Computed values

r²SCAN gives Cu$_{2}$Ca$_{2}$Si$_{3}$ (Cmcm, no. 63) a stiffness coefficient c$_{44}$ of 53.2 GPa, a stiffness coefficient c$_{55}$ of 61.3 GPa and a stiffness coefficient c$_{66}$ of 49.8 GPa.

r²SCAN predicts that InCu$_{9}$Mg$_{2}$ (R-3m, no. 166) has a formation energy per atom of -0.03 eV per atom.

r2SCAN+rVV10 predicts that PuLiKCl$_{5}$ (C2/c, no. 15) has a magnitude of m$_{s}$(Pu) with SOC of 4.55 μB and a total spin moment (SOC included) of 4.86 μB per formula unit.

r²SCAN predicts that BaFe2Se4 (I4/m) has an antiferromagnetic-to-paramagnetic transition temperature of 400 K, a MFA critical temperature T$_{c}$ of 1870 K, a Curie-Weiss temperature θ$_{CW}$ of -2090 K, a magnon energy bandwidth of 227 meV, a spin-wave velocity v$_{sw}$ (maximum) of 100 km/s and a smallest spin wave velocity of 28 km/s.

r²SCAN gives RhIrZn6 (Pmm2) an imaginary part of the interband dielectric function at 3 eV of 10 and an imaginary part of the interband dielectric function at 5 eV of 9.0.

r²SCAN gives Al$_{15}$Ga$_{4}$AuLa$_{5}$ (I4mm, no. 107) a 4s-projected electron count per Ga site in the occupied bands of 1.0, a gallium 4s band centre (filled states only, Fermi level at zero) of -7.20 eV, a 4p-projected electron count per Ga site in the occupied bands of 2.3, a gallium 4p band centre (filled states only, Fermi level at zero) of -3.31 eV, a 3p-projected electron count per Al site in the occupied bands of 2.1 and an aluminum 3p band centre (filled states only, Fermi level at zero) of -3.56 eV.

r²SCAN predicts that Rb$_2$MoAs$_2$O$_9$ (No. 2) has an incompressibility of 28 GPa.

r²SCAN gives Zn$_{11}$Mg$_{2}$ (Pm-3, no. 200) a CIE 1976 lightness of 90, a CIE 1976 a* coordinate of -1, a CIE b* of -3 and a C*$_{ab}$ of 3.

r²SCAN gives MnLiNa$_{2}$As$_{2}$ (Ibam, no. 72) a 3d-projected electron count per Mn site in the occupied bands of 5.5, a manganese 3d band centre (filled states only, Fermi level at zero) of -3.27 eV, a 4s-projected electron count per As site in the occupied bands of 1.7, an arsenic 4s band centre (filled states only, Fermi level at zero) of -10.42 eV, a 4p-projected electron count per As site in the occupied bands of 4.5 and an arsenic 4p band centre (filled states only, Fermi level at zero) of -2.19 eV.

r²SCAN gives PdTi$_{2}$ZrN (P4/mmm, no. 123) a ρλ figure of merit along the worst transport axis of 16.3 ×10⁻¹⁶ Ω m².

r²SCAN predicts that AlZn$_{3}$Au$_{4}$ (I4/mmm, no. 139) has a rigidity modulus of 22.8 GPa, an E-modulus of 64.8 GPa, a Poisson coefficient of 0.42, a density of 13.4 g/cm^3, a modulus of hydrostatic compression of 137 GPa and a universal anisotropy factor A$_{U}$ of 9.7.

r²SCAN gives Cu$_{2}$PO$_{4}$ (P-1, no. 2) a magnetization M of 0.01 μ_B/atom.

r²SCAN gives Sr3Cu2Sc2O5Se2 (I4/mmm) a ∂E$_{g}$/∂p of 74.5 meV/GPa, a calculated derivative of the band gap with respect to ln V of -6.76 eV, a calculated direct-gap volume deformation potential a$_{V}$ of -6.76 eV and a modulus of hydrostatic compression of 90.7 GPa.

r²SCAN predicts that Al$_{8}$Ir$_{2}$Mn (Immm, no. 71) has a shortest Mn–Al bond length of 2.58 Å and a shortest Ir–Al bond length of 2.59 Å.

r2SCAN+rVV10 predicts that C$_{19}$H$_{16}$O$_{2}$ (P-1, no. 2) has a calculated smallest direct gap of 3.21 eV.

r²SCAN gives In$_{2}$ZnIr$_{2}$ (C2/c, no. 15) a mean Bader charge on iridium atoms of -1.00 e, a mean Bader charge on zinc atoms of 0.41 e and a mean Bader charge on indium atoms of 0.79 e.

r²SCAN predicts that AlCu$_{2}$Ca$_{2}$ (Immm, no. 71) (remark: metallic, and in good metals electrons carry most of the heat) has a B/G of 1.85, a v$_{l}$ of 4.97 km/s, a transverse wave speed c$_{T}$ of 2.79 km/s, a v$_{m}$ of 3.10 km/s, a Θ$_{D}$ of 334 K and a minimum lattice thermal conductivity κ$_{min}$ of 0.77 W/mK.

r²SCAN gives Co$_{6}$ZrGe$_{6}$ (Immm, no. 71) a reflectivity at 450 nm of 47 %, a reflectivity at 550 nm of 46 %, a reflectivity at 633 nm of 43 % and a reflectivity at 650 nm of 43 %.

r2SCAN+U gives Ta$_{2}$CrO$_{5}$N (Pmn2$_{1}$, no. 31) an effective electron mass in the a direction of 1.0 m0, a m$_{e}$*[001] of 1.4 m0 and an effective electron mass in the b direction of 1.4 m0.

r²SCAN gives IrLaH$_{6}$ (R-3m, no. 166) a formation energy per atom of -0.51 eV per atom.

r2SCAN+U gives KU$_{2}$P$_{3}$O$_{12}$ (R-3c, no. 167) a calculated smallest direct gap of 1.84 eV and a calculated E$_{g}$ (with SOC) of 1.73 eV.

r²SCAN predicts that Mg3In3Ga2 (C2/m) has a volume-normalized absorption cross section of a small nanosphere in water (400–700 nm) of 4.7 μm²/μm³ and a volume-normalized absorption cross section of a small nanosphere in water (700–1350 nm) of 1.1 μm²/μm³.

r²SCAN gives MgLa$_{6}$Ca (C2/m, no. 12) a ρλ figure of merit along the worst transport axis of 31.9 ×10⁻¹⁶ Ω m².

r²SCAN predicts that SrNiPdGa (R3m) has a density of states at the Fermi level of 0.50 per eV per atom.